Computed values

CaBeP (#194) | r2SCAN | r.m.s. velocity on the Fermi surface: 5.55 10⁵ m/s | unscreened plasma frequency along a: 4.36 eV | intraband plasma frequency for b-axis polarisation: 4.36 eV | ωp (E ∥ c): 3.97 eV
SrPtSn (Pnma) | r2SCAN | r.m.s. velocity on the Fermi surface: 5.38 10⁵ m/s | unscreened plasma frequency along a: 2.84 eV | intraband plasma frequency for b-axis polarisation: 3.85 eV | ωp (E ∥ c): 3.47 eV
W3Mo (#225) | r2SCAN | r.m.s. velocity on the Fermi surface: 8.75 10⁵ m/s | unscreened plasma frequency along a: 7.18 eV | intraband plasma frequency for b-axis polarisation: 7.18 eV | ωp (E ∥ c): 7.18 eV
Ba2Nb5O9 (#123) | r2SCAN | r.m.s. velocity on the Fermi surface: 5.75 10⁵ m/s | unscreened plasma frequency along a: 3.65 eV | intraband plasma frequency for b-axis polarisation: 3.65 eV | ωp (E ∥ c): 1.18 eV
Y4ZrSi3 (#162) | r2SCAN | r.m.s. velocity on the Fermi surface: 2.80 10⁵ m/s | unscreened plasma frequency along a: 2.21 eV | intraband plasma frequency for b-axis polarisation: 2.21 eV | ωp (E ∥ c): 1.82 eV
B2 ZrIr | r2SCAN | r.m.s. velocity on the Fermi surface: 6.70 10⁵ m/s | unscreened plasma frequency along a: 7.50 eV | intraband plasma frequency for b-axis polarisation: 7.50 eV | ωp (E ∥ c): 7.50 eV
Zr4RuPd (#123) | r2SCAN | r.m.s. velocity on the Fermi surface: 3.76 10⁵ m/s | unscreened plasma frequency along a: 4.45 eV | intraband plasma frequency for b-axis polarisation: 4.45 eV | ωp (E ∥ c): 3.08 eV
Ta4SiC2 (#63) | r2SCAN | r.m.s. velocity on the Fermi surface: 3.94 10⁵ m/s | unscreened plasma frequency along a: 3.28 eV | intraband plasma frequency for b-axis polarisation: 2.90 eV | ωp (E ∥ c): 2.91 eV
CaCu4As2 (#166) | r2SCAN | r.m.s. velocity on the Fermi surface: 5.99 10⁵ m/s | unscreened plasma frequency along a: 3.27 eV | intraband plasma frequency for b-axis polarisation: 3.27 eV | ωp (E ∥ c): 2.99 eV
Y4Sb3Se (#65) | r2SCAN | r.m.s. velocity on the Fermi surface: 7.54 10⁵ m/s | unscreened plasma frequency along a: 3.55 eV | intraband plasma frequency for b-axis polarisation: 3.59 eV | ωp (E ∥ c): 3.58 eV
Sr3Ag (#62) | r2SCAN | r.m.s. velocity on the Fermi surface: 2.87 10⁵ m/s | unscreened plasma frequency along a: 1.77 eV | intraband plasma frequency for b-axis polarisation: 2.05 eV | ωp (E ∥ c): 2.20 eV
Hf5Ge3 (#140) | r2SCAN | r.m.s. velocity on the Fermi surface: 2.93 10⁵ m/s | unscreened plasma frequency along a: 1.75 eV | intraband plasma frequency for b-axis polarisation: 1.75 eV | ωp (E ∥ c): 3.28 eV
Zr3NiAs2 (#62) | r2SCAN | r.m.s. velocity on the Fermi surface: 3.06 10⁵ m/s | unscreened plasma frequency along a: 1.61 eV | intraband plasma frequency for b-axis polarisation: 3.43 eV | ωp (E ∥ c): 2.43 eV
Sc2OsSn (#123) | r2SCAN | r.m.s. velocity on the Fermi surface: 7.17 10⁵ m/s | unscreened plasma frequency along a: 3.72 eV | intraband plasma frequency for b-axis polarisation: 3.72 eV | ωp (E ∥ c): 4.36 eV
WGe2 (#180) | r2SCAN | r.m.s. velocity on the Fermi surface: 2.69 10⁵ m/s | unscreened plasma frequency along a: 1.72 eV | intraband plasma frequency for b-axis polarisation: 1.72 eV | ωp (E ∥ c): 1.31 eV
Li6MgAl2 (#166) | r2SCAN | r.m.s. velocity on the Fermi surface: 7.02 10⁵ m/s | unscreened plasma frequency along a: 4.29 eV | intraband plasma frequency for b-axis polarisation: 4.29 eV | ωp (E ∥ c): 5.35 eV
Sc2Si (Pnma) | r2SCAN | r.m.s. velocity on the Fermi surface: 2.35 10⁵ m/s | unscreened plasma frequency along a: 1.26 eV | intraband plasma frequency for b-axis polarisation: 2.24 eV | ωp (E ∥ c): 1.69 eV
Ru2Ge (#62) | r2SCAN | r.m.s. velocity on the Fermi surface: 2.79 10⁵ m/s
Ta2S (#57) | r2SCAN | r.m.s. velocity on the Fermi surface: 2.34 10⁵ m/s | unscreened plasma frequency along a: 1.51 eV | intraband plasma frequency for b-axis polarisation: 1.94 eV | ωp (E ∥ c): 1.32 eV
Au3Zn (R2) | r2SCAN | r.m.s. velocity on the Fermi surface: 8.99 10⁵ m/s | unscreened plasma frequency along a: 4.86 eV | intraband plasma frequency for b-axis polarisation: 5.18 eV | ωp (E ∥ c): 5.16 eV
Hf2Si (#140) | r2SCAN | r.m.s. velocity on the Fermi surface: 4.81 10⁵ m/s | unscreened plasma frequency along a: 2.79 eV | intraband plasma frequency for b-axis polarisation: 2.79 eV | ωp (E ∥ c): 4.81 eV
Ba4OF3 (R-3m) | r2SCAN | r.m.s. velocity on the Fermi surface: 3.79 10⁵ m/s | unscreened plasma frequency along a: 3.04 eV | intraband plasma frequency for b-axis polarisation: 3.04 eV | ωp (E ∥ c): 1.54 eV
SrCa2Rh (#62) | r2SCAN | r.m.s. velocity on the Fermi surface: 3.64 10⁵ m/s | unscreened plasma frequency along a: 1.95 eV | intraband plasma frequency for b-axis polarisation: 2.39 eV | ωp (E ∥ c): 2.95 eV
Sr4RuPd (#15) | r2SCAN | r.m.s. velocity on the Fermi surface: 3.29 10⁵ m/s | unscreened plasma frequency along a: 2.14 eV | intraband plasma frequency for b-axis polarisation: 1.52 eV | ωp (E ∥ c): 2.94 eV
MgAl2Si2 (#164) | r2SCAN | r.m.s. velocity on the Fermi surface: 4.31 10⁵ m/s | unscreened plasma frequency along a: 1.78 eV | intraband plasma frequency for b-axis polarisation: 1.78 eV | ωp (E ∥ c): 1.94 eV
Nb2Ga3 (#83) | r2SCAN | r.m.s. velocity on the Fermi surface: 3.63 10⁵ m/s | unscreened plasma frequency along a: 3.17 eV | intraband plasma frequency for b-axis polarisation: 3.17 eV | ωp (E ∥ c): 3.39 eV
Pd4Ag3 (#71) | r2SCAN | r.m.s. velocity on the Fermi surface: 5.98 10⁵ m/s | unscreened plasma frequency along a: 6.33 eV | intraband plasma frequency for b-axis polarisation: 5.11 eV | ωp (E ∥ c): 4.67 eV
Nb2Co3Ge (P63/mmc) | r2SCAN | r.m.s. velocity on the Fermi surface: 2.87 10⁵ m/s | unscreened plasma frequency along a: 2.44 eV | intraband plasma frequency for b-axis polarisation: 2.44 eV | ωp (E ∥ c): 4.05 eV
TiV3 (Cmmm) | r2SCAN | r.m.s. velocity on the Fermi surface: 2.69 10⁵ m/s | unscreened plasma frequency along a: 4.63 eV | intraband plasma frequency for b-axis polarisation: 4.46 eV | ωp (E ∥ c): 3.11 eV
Rh2SnAs (P21/c) | r2SCAN | r.m.s. velocity on the Fermi surface: 3.88 10⁵ m/s | unscreened plasma frequency along a: 2.63 eV | intraband plasma frequency for b-axis polarisation: 1.51 eV | ωp (E ∥ c): 1.48 eV
Ca2Cu6P5 (#139) | r2SCAN | r.m.s. velocity on the Fermi surface: 5.53 10⁵ m/s | unscreened plasma frequency along a: 3.40 eV | intraband plasma frequency for b-axis polarisation: 3.40 eV | ωp (E ∥ c): 2.17 eV
C49 HfSi2 (#63) | r2SCAN | r.m.s. velocity on the Fermi surface: 6.67 10⁵ m/s | unscreened plasma frequency along a: 4.16 eV | intraband plasma frequency for b-axis polarisation: 2.66 eV | ωp (E ∥ c): 4.67 eV